Computed values

When the gadolinium erbium vanadium oxide GdErV2O8 (I-4m2) is calculated with PBE, the magnetic moment is 0.83 μB/atom.
We ran PBE on a (110)-oriented film of CoFe intermetallic (t ≈ 8 Å, outermost Fe atoms replaced with Al) and found that its magnetic moment is 1.23 μB/atom.